DFT results

orthorhombic TaMnFe (No. 74)
functional: DFT-r2SCAN
local magnetic moment on Ta: -0.48 μB
local magnetic moment on Mn: 2.34 μB
local magnetic moment on Fe: 2.15 μB

C15H11FN2O3S (P-1)
functional: r²SCAN+rVV10
number of 2p electrons per nitrogen atom in filled states: 3.9
band center ε_2p − E_VBM of occupied N states: -4.54 eV
number of 3p electrons per sulfur atom in filled states: 1.4
band center ε_3p − E_VBM of occupied S states: -7.91 eV
number of 2p electrons per fluorine atom in filled states: 5.2
band center ε_2p − E_VBM of occupied F states: -6.42 eV

orthorhombic YScRh (No. 62)
functional: DFT-r2SCAN
ratio of absorption cross-section to particle volume for a small sphere suspended in water at wavelengths of 400 to 700 nm: 15 μm²/μm³
ratio of absorption cross-section to particle volume for a small sphere suspended in water at wavelengths of 700 to 1350 nm: 5.5 μm²/μm³

hexagonal ordered K₂Mg₀.₅Cd₀.₅Sn (No. 187)
functional: DFT-r2SCAN
number of 5p electrons per tin atom in filled states: 4.1
occupied Sn 5p band center relative to the Fermi level: -1.21 eV

tetragonal TbCoC (No. 131)
functional: DFT-r2SCAN
Tb 5d projected DOS at the Fermi level (states/eV per Tb atom): 0.077
Co 3d projected DOS at the Fermi level (states/eV per Co atom): 0.49
C 2p projected DOS at the Fermi level (states/eV per C atom): 0.083

monoclinic Ba₂PtZn₂ (No. 12)
functional: DFT-r2SCAN
mean Bader charge on barium atoms: 1.16 e
mean Bader charge on platinum atoms: -1.43 e
mean Bader charge on zinc atoms: -0.44 e

tetragonal LiPrTiO₄ (No. 129)
functional: DFT-r2SCAN
mn* parallel to the (001) plane: 0.61 m₀

triclinic C₁₀H₉Cl₂HgN₃ (No. 2)
functional: r²SCAN+rVV10
ρ: 2.63 g/cm^3

VMn5Ga4 (P4/mmm)
functional: DFT-r2SCAN
G-modulus: 43.0 GPa
tensile modulus: 110 GPa
Poisson ratio (ν): 0.28
ρ: 7.03 g/cm^3
B: 82.7 GPa
universal elastic anisotropy index: 2.1

orthorhombic TlRhPaS₃ (No. 63)
functional: DFT-r2SCAN
reflection dip wavelength λ_dip: 480 nm
dip reflectance: 29 %

rhombohedral NaNiAsO₄ (No. 148)
functional: r²SCAN+U
average electron effective mass: 0.46 m₀

SrLaCu2Sb2 (P-3m1)
functional: r²SCAN+rVV10
reflectance at 450 nm: 40 %
reflectance at 550 nm: 48 %
reflectance at 633 nm: 46 %
reflectance at 650 nm: 47 %

P2N7H12Cl (P-1)
functional: r²SCAN+rVV10 shifted to the HSE06 gap
n (λ = 589 nm, E at 39° to b): 1.63
refractive index at 589 nm at 25° to the c axis: 1.66
n (λ = 589 nm, E at 56° to b): 1.70

La3Rh4Si4 (Immm)
functional: DFT-r2SCAN
Fermi-level density of states: 0.49 per eV per atom

tetragonal Sr₂PdCu₃Sn₄ (No. 115)
functional: DFT-r2SCAN
optical dielectric constant (real part, 633 nm): -9.6
ε2 at 633 nm: 9.8

Mo(PO4)F (C2/m)
functional: r²SCAN+U
energy above hull (E_hull): 26 meV atom⁻¹
ρ: 3.80 g/cm^3

cubic Nb₃Sb₂Te₅ (No. 217)
functional: DFT-r2SCAN
number of 5s electrons per tellurium atom in filled states: 1.7
band center ε_5s − E_VBM of occupied Te states: -11.45 eV
number of 5p electrons per tellurium atom in filled states: 4.2
band center ε_5p − E_VBM of occupied Te states: -3.11 eV

LaNbRuGe2 (I-4m2)
functional: DFT-r2SCAN
La 5d projected DOS at the Fermi level (states/eV per La atom): 0.38
La 4f projected DOS at the Fermi level (states/eV per La atom): 0.13
Nb 4d projected DOS at the Fermi level (states/eV per Nb atom): 1.29
Ru 4d projected DOS at the Fermi level (states/eV per Ru atom): 0.95
Ge 4s projected DOS at the Fermi level (states/eV per Ge atom): 0.017
Ge 4p projected DOS at the Fermi level (states/eV per Ge atom): 0.18

hexagonal Zr₃IrAu₂Zn₃ (No. 189)
functional: DFT-r2SCAN
interband contribution to ε2 at 0.5 eV: 86
interband contribution to ε2 at 0.75 eV: 44
interband contribution to ε2 at 1 eV: 27
interband contribution to ε2 at 1.25 eV: 16
interband contribution to ε2 at 1.5 eV: 15
interband contribution to ε2 at 2 eV: 21

monoclinic Ca₂MgScS₄ (No. 10)
functional: DFT-r2SCAN
reflection dip wavelength λ_dip: 600 nm
dip reflectance: 8 %

Cs2CeCl6 (P-3m1)
functional: r²SCAN+rVV10
bulk modulus K: 18 GPa

tetragonal MgFe₂Rh₄Al (No. 123)
functional: DFT-r2SCAN
reflectance at 450 nm: 60 %
reflectance at 550 nm: 58 %
reflectance at 633 nm: 58 %
reflectance at 650 nm: 58 %

triclinic CsAlSi₃O₈ (No. 2)
functional: r²SCAN shifted to the HSE06 gap
direct-transition absorption onset at α = 1 × 10⁴ cm⁻¹: 7.83 eV
calculated absorption onset energy minus bandgap: 0.97 eV
direct-transition absorption onset at α = 10 × 10⁴ cm⁻¹: 8.81 eV
direct optical absorption coefficient α at λ = 589 nm: 0.00 per μm
ideal solar cell efficiency for a 0.5 μm thick absorber with direct absorption only: 0.0 %

cubic Eu₃Sb₅O₁₂ (No. 217)
functional: DFT-r2SCAN
effective density of states for holes at room temperature: 6e+20 per cm³
separation of the two highest valence bands in the VBM spin channel: 0.00 eV
absolute VBM↑–VBM↓ separation: 0.13 eV